- Cu2ZnSi0.625Ge0.375S4 (Pmn21), disordered solid solution: r2SCAN mixing energy 0.8 meV/atom, interaction parameter 0.028 eV per shared site, density 4.18 g/cm³, volume above Vegard's law 0.0 %
- (TaxSb1−x)2O5 (x = 0.25) (C2/c), disordered solid solution: r2SCAN mixing energy -8.9 meV/atom, interaction parameter -0.166 eV per shared site, density 7.20 g/cm³, volume above Vegard's law 0.0 %
- Cu2ZnSi0.625Sn0.375S4 (Pmn21), disordered solid solution: r2SCAN mixing energy 7.6 meV/atom, interaction parameter 0.261 eV per shared site, density 4.27 g/cm³, volume above Vegard's law 0.0 %
- Zr3.75La1.25Si4 (P41212), disordered solid solution: r2SCAN mixing energy 147.7 meV/atom, interaction parameter 1.418 eV per shared site, net spin moment 0.00 μB/atom, density 5.65 g/cm³, volume above Vegard's law -0.9 %
- GeS1−xSex (x = 0.25) (Pnma), disordered solid solution: r2SCAN+rVV10 mixing energy 3.7 meV/atom, interaction parameter 0.039 eV per shared site, density 4.44 g/cm³, volume above Vegard's law 0.4 %
- BaTixSn1−xO3 (x = 0.381) (Pm-3m), disordered solid solution: r2SCAN mixing energy -1.7 meV/atom, interaction parameter -0.035 eV per shared site, density 6.75 g/cm³, volume above Vegard's law 0.4 %
- Ge(Se1−xSx)2 (x = 0.104) (Fdd2), disordered solid solution: r2SCAN+rVV10 mixing energy 1.7 meV/atom, interaction parameter 0.028 eV per shared site, density 4.26 g/cm³, volume above Vegard's law -0.1 %
- Gd3Nb0.2Sb0.8O7 (Cmcm), random alloy: r2SCAN mixing energy -0.1 meV/atom, interaction parameter -0.004 eV per shared site, net spin moment 0.00 μB/atom, density 7.71 g/cm³, volume above Vegard's law 0.0 %
- GdxEr1−xVO4 (x = 0.5) (I41/amd), disordered solid solution: r2SCAN mixing energy 2.4 meV/atom, interaction parameter 0.057 eV per shared site, net spin moment without the 4f moments of Er 0.00 μB/atom, density 5.75 g/cm³, volume above Vegard's law 0.0 %
- Cu2ZnSn0.75Ge0.25S4 (I-4), disordered solid solution: r2SCAN mixing energy 2.1 meV/atom, interaction parameter 0.091 eV per shared site, density 4.56 g/cm³, volume above Vegard's law 0.0 %
- LaNi0.25Fe0.75O3 (R-3c), random alloy: r2SCAN+U (remark: One of its two starts of the spins gave no result, and may have been far lower, so its energies are only upper limits) mixing energy 23.4 meV/atom, interaction parameter 0.623 eV per shared site, net spin moment 0.80 μB/atom, density 6.69 g/cm³, volume above Vegard's law 1.0 %
- CoxRh1−xAl (x = 0.5) (Pm-3m), disordered solid solution: r2SCAN mixing energy 19.8 meV/atom, interaction parameter 0.159 eV per shared site, density 7.22 g/cm³, volume above Vegard's law 1.2 %
- W0.738Mo0.262S2 (P63/mmc), random alloy: r2SCAN+rVV10 mixing energy -1.2 meV/atom, interaction parameter -0.019 eV per shared site, density 6.88 g/cm³, volume above Vegard's law 0.0 %
- (GdxY1−x)2BiO2 (x = 0.25) (I4/mmm), disordered solid solution: r2SCAN mixing energy -0.3 meV/atom, interaction parameter -0.004 eV per shared site, density 7.38 g/cm³, volume above Vegard's law 0.2 %
- In0.378Al0.622As (F-43m), random alloy: r2SCAN+rVV10 mixing energy 10.4 meV/atom, interaction parameter 0.088 eV per shared site, density 4.56 g/cm³, volume above Vegard's law -0.4 %
- CuxAg1−xAlS2 (x = 0.875) (I-42d), disordered solid solution: r2SCAN mixing energy 6.0 meV/atom, interaction parameter 0.220 eV per shared site, density 3.56 g/cm³, volume above Vegard's law -0.1 %